Calculated properties

| Compound | Symmetry | Case | Method | Remark | Result |
|---|---|---|---|---|---|
| strontium triarsenide (SrAs3) | #12 | - | r²SCAN+rVV10 | only rough, in a semimetal | second-largest principal plasma energy ħω_p as a fraction of the largest 0.66 |
| Li3Ge | Fm-3m | - | r²SCAN | - | second-largest principal plasma energy ħω_p as a fraction of the largest 1 |
| Ba8Ge | #225 | - | r²SCAN | - | second-largest principal plasma energy ħω_p as a fraction of the largest 1 |
| SrGaN | #129 | - | r²SCAN | - | second-largest principal plasma energy ħω_p as a fraction of the largest 1; average interband ε2 from 800 to 2500 nm 8.6; average C_abs/V of a small sphere in water (λ = 700–1350 nm) 8.6 μm² per μm³; average C_abs/V of a small sphere in water (λ = 400–700 nm) 23.4 μm² per μm³ |
| AlTi2O5 | #63 | - | r²SCAN | - | second-largest principal plasma energy ħω_p as a fraction of the largest 0.96; average interband ε2 from 800 to 2500 nm 3.4; average C_abs/V of a small sphere in water (λ = 700–1350 nm) 10.0 μm² per μm³; average C_abs/V of a small sphere in water (λ = 400–700 nm) 0.5 μm² per μm³ |
| zinc-blende InSb | F-43m | wavelength: 250, thickness: 10 | GGA-PBEsol | only rough, in a semimetal | second-largest principal plasma energy ħω_p as a fraction of the largest 1 |
| Y2BiO2 | I4/mmm | - | r²SCAN | - | second-largest principal plasma energy ħω_p as a fraction of the largest 1; average interband ε2 from 800 to 2500 nm 1.4; average C_abs/V of a small sphere in water (λ = 700–1350 nm) 2.9 μm² per μm³; average C_abs/V of a small sphere in water (λ = 400–700 nm) 27.1 μm² per μm³ |
| Mg5CuSn3 | P3m1 | - | r²SCAN | - | second-largest principal plasma energy ħω_p as a fraction of the largest 1 |
| MgPtSn | F-43m | - | r²SCAN | - | second-largest principal plasma energy ħω_p as a fraction of the largest 1 |
| tantalum phosphide (TaP) | #109 | - | r²SCAN | only rough, in a semimetal | second-largest principal plasma energy ħω_p as a fraction of the largest 1 |
| KB4N4 | P-6m2 | - | r²SCAN | - | second-largest principal plasma energy ħω_p as a fraction of the largest 1 |
| CaScS2 | R-3m | - | r²SCAN | - | second-largest principal plasma energy ħω_p as a fraction of the largest 1; average interband ε2 from 800 to 2500 nm 2.6; average C_abs/V of a small sphere in water (λ = 700–1350 nm) 28.1 μm² per μm³; average C_abs/V of a small sphere in water (λ = 400–700 nm) 15.4 μm² per μm³ |